First-principles data

r2SCAN ΔSCF on r2SCAN+rVV10 geometries run on AlN(0001), with three F for every four top Al atoms, surface Al atom (bonded to 3 N, and to O of the adsorbate; 1.9 Å below the adsorbate-free surface's top heavy atom; one of 2 alike) beside intact adsorbed acetic acid, coverage 1.00 per nm² (remark: its lab check passed, but had no case like this; the slab has an unscreened polarization field; the slab's own field lowers the top's lines by roughly 0.55 eV against the substrate's; a bond of the surface opens) finished: Al 2p3/2 core-level shift with respect to the substrate line = 0.43 eV, Al 2p3/2 CLS in the initial-state approximation, relative to the substrate peak = 0.19 eV